Simulation summary

- orthorhombic Zr4CoN2 (space group No. 63): DFT-r2SCAN magnetic moment 0.00 μB/atom